Calculated properties

| Formula | Symmetry | Case | Theory | Remark | Result |
|---|---|---|---|---|---|
| α-Al2O3 | R-3c | As on O's site | HSE06 | not checked against measurements | E$_{ZPL}$ (hole capture, initial charge -1) 4.62 eV; structural relaxation energy after a defect of charge -1 captures a hole 1.15 eV; mean phonon energy ħω for hole capture at q = -1 85 meV; S (Huang–Rhys, lower bound) for h⁺ capture at q = -1 13.6; classical activation barrier to radiationless hole capture at a centre of charge -1 2.60 eV; emission maximum assuming radiative hole capture by a center of charge -1 3.46 eV |
| hafnium lead carbide | No. 194 | - | LAK | not checked against measurements | ballistic conductance per unit area across the (0001) plane 0.259 ×10¹⁵ S/m²; ballistic conductance per unit area across the (10$\bar{1}$0) plane 0.675 ×10¹⁵ S/m²; ballistic conductance per unit area across the (11$\bar{2}$0) plane 0.681 ×10¹⁵ S/m²; ballistic conductance per unit area across the (10$\bar{1}$1) plane 0.668 ×10¹⁵ S/m²; ⟨G/A⟩ in the ballistic limit, averaged over all plane normals 0.573 ×10¹⁵ S/m² |
| Rb$_{3}$Cu$_{8}$Se$_{6}$ | No. 12 | r2SCAN-relaxed structure, b < c < a | PBEsol | - | average carrier speed at the Fermi level 2.60 ×10⁵ m/s |
| clean Ru(0001) vs. β-Si$_{3}$N$_{4}$(0001) (6.0 OH/nm², 6.0 NH/nm²) | - | initial uptake of tricarbonyl(trimethylenemethane)ruthenium after the inhibitor bis(dimethylamino)dimethylsilane (100 Pa; a layer with a one-molecule gap in each cell wherever it stays), precursor pressure of 10 Pa | transition-state theory on optB88-vdW//r2SCAN+rVV10 (no better than guessing on published processes) | r2SCAN+rVV10 missed its lab check on sticking probabilities; first steps on ideal surfaces, not a film's selectivity; the slab has a lower form; this approach missed its lab check on selectivity; uptake on Ru(0001) may be too high | log10 of the uptake rate on Ru(0001) over that on hydroxylated Si$_{3}$N$_{4}$ at 150 °C 11.4; log10 of the uptake rate on Ru(0001) over that on hydroxylated Si$_{3}$N$_{4}$ at 350 °C 10.1 |